First-principles data

r²SCAN-L predicts that GePd$_5$RuSi$_2$ (110) (space group Amm2, No. 38) (6.9 Å film) (remark: doubtful: it includes the strain energy of another functional's geometry) has a specific surface energy of 1.42 J m-2.

LDA gives CaCl$_6$CsMn (100) (space group C2, No. 5) (13.8 Å film) (remark: doubtful: it includes the strain energy of another functional's geometry) a specific surface energy of 0.24 J m-2.

HSE predicts that Fe$_4$MnNi$_2$Pt (010) (space group Cm, No. 8) (5.4 Å film) (remark: doubtful: it includes the strain energy of another functional's geometry) has a specific surface energy of 1.82 J m-2.

GGA-PBEsol gives Ir$_7$Rh$_2$ (11$\bar{2}$0) (space group P$\bar{3}$1m, No. 162) (7.0 Å film) a specific surface energy of 3.16 J m-2.

PET-MAD-S 1.6 (machine-learned potential) predicts that As$_2$IrSc$_6$ (10$\bar{1}$0) (space group P$\bar{6}$2m, No. 189) (12.6 Å film) has a specific surface energy of 1.00 J m-2.

MS-PBEl predicts that hcp Sn (10$\bar{1}$1) (space group P6$_3$/mmc, No. 194) (10.2 Å film) (remark: doubtful: it includes the strain energy of another functional's geometry) has a specific surface energy of 0.37 J m-2. In the lab, Sn (I41/amd) shows a mean surface energy of 0.673 J/m² (at melting point, in vacuum, zero creep).

HSE predicts that Ga$_2$LaPdRh (100) (space group P4/nmm, No. 129) (6.5 Å film) (remark: doubtful: it includes the strain energy of another functional's geometry) has a specific surface energy of 1.28 J m-2.

HSEsol predicts that Sb$_2$ScY (11$\bar{2}$0) (space group P$\bar{3}$m1, No. 164) (12.6 Å film) (remark: doubtful: it includes the strain energy of another functional's geometry) has a specific surface energy of 1.09 J m-2.

GGA-PBEsol gives CsCl-type AgSc (110) (12.0 Å film) a specific surface energy of 1.27 J m-2.

GGA-PBEsol predicts that CuGaZn$_3$ (100) (space group Cmcm, No. 63) (8.6 Å film) has a specific surface energy of 0.93 J m-2.

GGA-PBEsol gives the (010) surface of Cs2AgVS4 (space group Fddd) (17.4 Å film) a specific surface energy of 0.23 J m-2.

PET-MAD-S 1.6 (machine-learned potential) gives PdSr$_2$ (001) (space group Pnma, No. 62) (9.6 Å film) a specific surface energy of 0.43 J m-2.

SG4 gives Rh$_2$W (001) (space group I4$_1$/amd, No. 141) (22.9 Å film) (remark: doubtful: it includes the strain energy of another functional's geometry) a specific surface energy of 3.56 J m-2.

SCAN+rVV10 gives Ba$_4$PSn (101) (space group P4/mmm, No. 123) (18.2 Å film) (remark: doubtful: it includes the strain energy of another functional's geometry) a specific surface energy of 0.43 J m-2.

LDA predicts that the (10-10) surface of La3In2Ga (space group P-3m1) (18.8 Å film) (remark: doubtful: it includes the strain energy of another functional's geometry) has a specific surface energy of 1.01 J m-2.

MACE-MPA-0 (machine-learned potential) predicts that Al$_2$MoTi$_3$ (10$\bar{1}$0) (space group P$\bar{3}$m1, No. 164) (11.6 Å film) has a specific surface energy of 1.98 J m-2.

GGA-PBEsol gives Al$_3$As$_4$Ga$_2$P (11$\bar{2}$0) (space group R3m, No. 160) (4.0 Å film) a specific surface energy of 0.64 J m-2.

PET-OMat-S (machine-learned potential) predicts that Co$_4$IrPt (11$\bar{2}$0) (space group P$\bar{3}$m1, No. 164) (7.8 Å film) has a specific surface energy of 2.39 J m-2.

r²SCAN predicts that CdHg$_4$Se$_4$Te (100) (space group I$\bar{4}$m2, No. 119) (8.8 Å film) has a specific surface energy of 0.19 J m-2.

r²SCAN gives AsPVW (010) (space group Pmn2$_1$, No. 31) (17.1 Å film) a specific surface energy of 2.13 J m-2.

r²SCAN+rVV10 gives Co$_6$W$_7$ (10$\bar{1}$1) (space group R$\bar{3}$m, No. 166) (4.1 Å film) (remark: doubtful: it includes the strain energy of another functional's geometry) a specific surface energy of 3.95 J m-2.

r²SCAN predicts that Lu$_2$O$_7$Zr$_2$ (110) (space group C2/m, No. 12) (10.9 Å film) has a specific surface energy of 1.31 J m-2.

PET-OMat-S (machine-learned potential) gives AlIn$_3$N$_3$P (010) (space group Cm, No. 8) (3.6 Å film) a specific surface energy of 1.07 J m-2.

SOGGA gives Hf$_5$RhSb$_2$ (101) (space group I4/mcm, No. 140) (12.2 Å film) (remark: doubtful: it includes the strain energy of another functional's geometry) a specific surface energy of 1.82 J m-2.

optB88-vdW gives Ga$_2$VZr$_6$ (10$\bar{1}$0) (space group P$\bar{6}$2m, No. 189) (6.5 Å film) (remark: doubtful: it includes the strain energy of another functional's geometry) a specific surface energy of 1.83 J m-2.

vdW-DF predicts that Ag$_8$Au (100) (space group I4/mmm, No. 139) (12.9 Å film) (remark: doubtful: it includes the strain energy of another functional's geometry) has a specific surface energy of 0.94 J m-2.

HSE gives CaGePt$_2$Si (100) (space group P4/nmm, No. 129) (8.5 Å film) (remark: doubtful: it includes the strain energy of another functional's geometry) a specific surface energy of 0.98 J m-2.

PET-MAD-S 1.6 (machine-learned potential) predicts that ordered Mg$_{0.5}$Cd$_{0.5}$Te (010) (space group C2/m, No. 12) (6.3 Å film) has a specific surface energy of 0.58 J m-2.

GGA-PBEsol gives CuO$_3$V (010) (space group Cm, No. 8) (7.8 Å film) a specific surface energy of 0.89 J m-2.

MACE-MPA-0 (machine-learned potential) predicts that O$_3$OsSr (001) (space group C2/m, No. 12) (12.3 Å film) has a specific surface energy of 1.10 J m-2.

vdW-DF2 gives Mg$_4$NiO$_5$ (100) (space group C2/m, No. 12) (12.8 Å film) (remark: doubtful: it includes the strain energy of another functional's geometry) a specific surface energy of 3.12 J m-2.

r²SCAN+SOC predicts that BiInRh (110) (space group F$\bar{4}$3m, No. 216) (6.8 Å film) has a specific surface energy of 0.74 J m-2.